[r²SCAN] ZnInGaO4 (space group R3m, rhombohedral), boron incorporated on the indium sublattice: QTAIM charge of the B atom with the defect in the +2 charge state = 2.42 e, QTAIM charge of the B atom with the defect in the 0 charge state = 2.41 e